Simulation summary

Calculations on Cs$_{4}$SnSeCl$_{4}$ (#12) with r²SCAN+rVV10 yield a density ρ of 3.75 g/cc and an atomization energy per atom of 3.33 eV/atom.
With r²SCAN+U, we obtain for Ca2NiWO6 (P21/c) a density ρ of 6.05 g/cc.